Simulation summary

zinc-blende SiGe, Se dopant on a Si site (SeSi), chemically ordered alloy, defect charge +1, total spin 1/2, approximate point group Td / HSE06 hybrid DFT / net spin on all the Ge atoms 0.72 electrons / net spin on all the Se atoms 0.03 electrons / net spin on all the Si atoms 0.25 electrons